Simulation summary

[As(C2H4NO2)2(OH)]⁰(aq), seesaw, singlet, ligand bound by 2 amine N and 1 carboxyl O; ligand, in any protonation state: glycinate
functional: B3LYP-D4/C-PCM with 12 explicit outer waters
remark: a species may have a lower form
mean bond length from As to the ligand's carboxyl O: 1.901 Å
mean bond length from As to the ligand's amine N: 2.216 Å
mean bond length from As to hydroxide: 1.782 Å
number of hydrogen bonds donated to the outer waters: 2
number of hydrogen bonds accepted from the outer waters: 6